Calculated properties

compound & symmetry & case & theory & remark & result \\
\hline
Σ3 (11-1)/(-1-15)[1-10] asymmetric tilt grain boundary in rock-salt ZrN & - & - & r2SCAN + Landauer transport & this method missed its lab check on pure metals' clean boundaries; a lower structure may exist; may not be converged & area-specific resistance 1.90 fΩ m²; average electron reflection coefficient, incident from the (11$\bar{1}$) grain 69.3 %; average electron reflection coefficient, incident from the ($\bar{1}$$\bar{1}$5) grain 66.9 %; Landauer conductance per unit cross-sectional area 0.3583 ×10¹⁵ S/m² \\
bond scission of adsorbed CHCHCHCHCH that gives CHCHCHCHC* and H* on iridium (111) & - & - & rev-vdW-DF2 & not checked against measurements & reaction energy at infinite separation of the adsorbed species -0.27 eV \\
free pair of neutral sulfur and zirconium atoms & - & ΔE = E$_{pair}$ − ΣE_atom, lowest electronic state identified & scalar-relativistic PBE0 & not checked against measurements & interaction energy at a separation of 1.1 Å 74.03 eV; interaction energy at a separation of 1.2 Å 47.30 eV; interaction energy at a separation of 1.3 Å 30.01 eV; interaction energy at a separation of 1.4 Å 17.92 eV; interaction energy at a separation of 1.5 Å 9.380 eV; interaction energy at a separation of 1.6 Å 3.562 eV \\
low-density amorphous structure of InGaZnO$_{4}$ at 5.53 grams per cubic centimetre & - & Ga atom (bonded to 5 O; 3.78 Å from the defect) at interstitial H (charge -1; as H on metal; nearest metals Ga at 1.6 Å, Zn at 2.0 Å, Ga at 2.6 Å, Zn at 3.1 Å and In at 3.2 Å) & r2SCAN & such values missed their lab check; a learned potential made the glass; usually not the lowest form at this charge & ⁷¹Ga quadrupole coupling C_Q (eQV_zz/h) 9.4 MHz; EFG tensor asymmetry 0.70 \\
dissociation of CH$_{2}$C(C)NH$_{2}$* into CH$_{2}$CC* and NH$_{2}$* on Mo/N-terminated β-Mo$_{2}$N(001) & - & - & r2SCAN+rVV10//rev-vdW-DF2 & the same calculation in rev-vdW-DF2 missed its lab check; the program warned about an electronic state & activation energy from the adsorbed reactant 1.12 eV \\
free pair of neutral indium and iodine atoms & - & lowest-energy electronic solution found, head-on encounter, energy as E$_{CM}$ & scalar-relativistic Hartree-Fock & not checked against measurements & distance of closest approach at 1 eV 2.131 Å; distance of closest approach at 3 eV 2.030 Å; distance of closest approach at 10 eV 1.824 Å; distance of closest approach at 30 eV 1.565 Å; distance of closest approach at 100 eV 1.260 Å; distance of closest approach at 300 eV 1.006 Å \\
amorphous phase of In-Ga-Zn-O with 1:3:2 cation stoichiometry & - & O atom (bonded to 2 Ga and 1 Zn at 1.85 to 1.94 Å) (the higher in coupling of 2 such), sample 1, generated by quenching, no defect introduced & HSE06 on r2SCAN geometries & such values missed their lab check; a learned potential made the glass & ¹⁷O quadrupolar coupling constant C_Q 6.09 MHz \\
α-cristobalite SiO2(101) with 4.9 single silanols per nm² & - & etch step (*O)2(*S)SiF + HF(g) + HF(g) → (*O)2SiF2 + *SH + HF(g) (HF breaking the Si-S back bond, with a second HF as the proton's relay; S in place of one of the site's O neighbours), 1.63 nm² cell & r2SCAN+rVV10 & this method missed its lab check on barriers & activation barrier relative to the adsorbed reactants 1.25 eV; E$_{TS}$ (relative to separated reactants) 0.10 eV; energy barrier for the back reaction from the adsorbed product complex 0.61 eV \\
AsGa & F$\bar{4}$3m & Cd substituting for Ga at the (110) antiphase boundary, boundary with a lateral offset from the ideal structure, -1 charge state, energy at its bulk site set to zero & r2SCAN (VASP) & not checked against measurements; the reference site may not be converged & segregation energy at a site with 1 gallium and 3 arsenic neighbours, 0.9 Å from the fault centre 0.278 eV; relative energy of the site adjacent to 4 arsenic atoms at a distance of 3.0 Å from the middle of the fault -0.112 eV; relative energy of the site adjacent to 4 arsenic atoms at a distance of 5.0 Å from the middle of the fault 0.022 eV; relative energy of the site adjacent to 4 arsenic atoms at a distance of 7.0 Å from the middle of the fault -0.063 eV \\
CH$_{3}$C(CH$_{3}$)NCHC adsorbed on the Si-terminated CoSi$_{2}$(111) surface & - & - & rev-vdW-DF2 & - & d$_{min}$(C–Si), adsorbate C to surface Si 1.83 Å; d$_{min}$(C–Co), adsorbate C to surface Co 1.91 Å; d$_{min}$(N–Si), adsorbate N to surface Si 1.94 Å; longest intra-adsorbate C-C bond length 1.50 Å; maximum C–N bond distance in the adsorbate 1.41 Å \\
amorphous In-Ga-Zn oxide (In:Ga:Zn = 4:2:3) & - & Zn atom (bonded to 4 O; 2.28 Å from the defect) at interstitial H (charge -1; as a hydroxyl; nearest metals Zn at 2.3 Å, Ga at 2.3 Å, Zn at 2.6 Å, Zn at 2.7 Å and In at 2.7 Å) & HSE06 on r2SCAN geometries & such values missed their lab check; a learned potential made the glass; metals trap two of the electrons, and in HSE06 such forms are almost never as stable as charge +1 & ⁶⁷Zn quadrupolar coupling constant C_Q 31.7 MHz \\
SiO2 on Si(001) (model 4) & - & Si atom (bonded to 4 Si at 2.29 to 2.40 Å; 1.0 Å into the Si from the interface) in a stack & HSE06 & one small model of the interface & ground-state IAO charge of Si -0.10 e \\
polar o-Hf$_{0.5}$Zr$_{0.5}$O$_{2}$ with 6.25% of the cations replaced by La and 1.56% of the O sites left vacant as compensation & - & (111) film, +2% biaxial strain, Hf$_{15}$Zr$_{15}$La$_{2}$O$_{63}$ SQS cell, homogeneous polarization switching via the tetragonal phase & r2SCAN+rVV10 & the tetragonal structure is distorted & anion switching displacement relative to the cations (mean) 0.477 Å; anion effective charge Z$_{eff}$ averaged over its displacement -1.94 e \\
SiTi & Pnma & freestanding 0.73-nm-thick (010)-oriented thin film, 4-atomic-layer-thick film & RPBE on rescaled r2SCAN geometries & this method missed its lab check on elements' work functions & WF 3.82 eV \\
Si dangling bond (backed by two C and one N) with added H near the interface of nitrided SiO2 on 4H-SiC(11-20) & - & interface 2, depth 0.7 Å on the 4H-SiC side & r2SCAN & one site in one model; a lower structure may be missing; the same calculation in HSE06 missed its lab check & binding energy (positive if bound) relative to interstitial H 6.8 Å into the 4H-SiC (Fermi level at the VBM of 4H-SiC) 1.73 eV; binding energy (positive if bound) relative to interstitial H 6.8 Å into the 4H-SiC (Fermi level at mid-gap of 4H-SiC) 3.96 eV; binding energy (positive if bound) relative to interstitial H 6.8 Å into the 4H-SiC (Fermi level at the CBM of 4H-SiC) 2.60 eV \\
amorphous Al$_{2}$O$_{3}$ surface with an OH density of 7.2 nm⁻² & - & reaction O-H* + MoO2Cl2 → O-MoO2Cl* + HCl at a full inhibitor layer of acetic acid (bound by AcOH + OH* → C2H3O2* + H2O; 5.4 per nm²), less one molecule per cell,, 1.11 nm² surface unit cell, gas-phase pressure of 10 Pa & transition-state theory on optB88-vdW//r2SCAN+rVV10 & not checked against measurements; one patch of a glass that a learned potential made; the reference layer relaxed to a lower form; the slab has a lower form; with estimated vibrations & lg(r$_{net}$ / s⁻¹) per site, competing pathways excluded, T = 250 °C -2.3; lg(r$_{net}$ / s⁻¹) per site, competing pathways excluded, T = 400 °C -2.0; lg(r$_{net}$ / s⁻¹) per site, competing pathways excluded, T = 550 °C -1.7 \\